{"formula": "GeSi2O6", "sg": "C2/c", "case": "V substituting for Ge, 1 in 4", "xc": "HSE06", "remark": "doubtful", "calculated widest DOS gap near the Fermi level EF [eV]": 3.095}
{"formula": "Cd7S6Se", "sg": "#160", "case": "In substituting for Cd (InCd) (site 1 of 7), 1 out of 21", "xc": "LDA", "calculated widest DOS gap near the Fermi level EF [eV]": 0.340, "calculated ε(lowest unoccupied) − ε(highest occupied) [eV]": 0.000}